Simulation summary

magnesium selenide in R3m by r2SCAN -> volume 26.2 Å^3/atom
K3BAsP in Cc by BEEF-vdW -> harmonic mean of the directional hole effective masses 1.142 m_e, mixing energy relative to K3BP2 and K3BAs2 in the C2/c structure 0.112 meV/atom
ScZrRuPt in F-43m by PET-OMat-S (machine-learned potential) (remark: without LO-TO splitting) -> highest-frequency Γ mode without LO–TO splitting 234 1/cm
PbMgSnHgTe4 in P2/m by LDA -> formation enthalpy -0.34 eV atom⁻¹
CsRbZnSe in F-43m by PBEsol (remark: doubtful: two programs disagree under PBEsol) -> lowest optical-branch frequency at the BZ center (negative for an imaginary mode) 47.69 1/cm
dicobalt nitride in Pnnm, applied [010]–[100] shear of +1.8% by HSE06 -> density of states within about 0.2 eV of the Fermi energy 0.414 states/eV per atom, E_strain 1.428 meV/atom, shearing stress 2.937 GPa
ordered Zn0.5Hg0.5Se0.25S0.75 in P1 by HSE06 -> formation enthalpy -0.51 eV atom⁻¹
Ta2Se in P4/nmm, -2.4% uniaxial strain along [110], other dimensions held by HSE06+D3(BJ) -> lowest optical-branch frequency at the BZ center (negative for an imaginary mode) 74.30 1/cm
Ba3CaFe2O9 in P-3m1 by PBEsol (remark: not the ground state) -> volume 12.8 Å^3/atom
ThCr2Si2-type SrCo2Si2, biaxial ε∥ = -0.5%, (001) plane by MACE-MPA-0 (machine-learned potential) (remark: without LO-TO splitting) -> highest-frequency Γ mode without LO–TO splitting 328 1/cm
InBi in P4/nmm by PBEsol -> density of states within about 0.4 eV of the Fermi energy 0.353 states/eV per atom
ScRh2Ag in P4/mmm by HSE06 -> formation enthalpy -0.54 eV atom⁻¹